Computed values

A (001)-cut slab of NiCu (approximately 8 Å in thickness, {10-11}-oriented with respect to the parent hexagonal axes) was studied in r2SCAN, where its density of states within about 0.2 eV of the Fermi energy equals 0.979 states/eV per atom, its spin polarization near E$_{F}$ equals -60.95 % and its maximum atom-resolved spin moment equals 0.518 μB.

A neutral Te interstitial in ordered MoSSe$_{0.75}$Te$_{0.25}$ [Cm, no. 8] (24-atom cell, μ$_{i}$ = μ$_{i}$(pure element)) was studied in MACE-MPA-0+D3(BJ) (machine-learned potential), where its formation energy equals 2.82 eV.

Within HSE06+D3, a two-dimensional structure of Cu$_{2}$TeCl$_{6}$ [R-3, no. 148] (thickness 1 layer) is found to have an energy of cleavage of 0.17 J m-2.

Pb substituting for Ga (4-fold site) in Y2Pt4Ga3Si [C222] (1 in 9) was studied in r²SCAN+SOC (remark: doubtful: it includes the strain energy of another functional's geometry), where its substitution energy E$_{sub}$ equals 2.43 eV.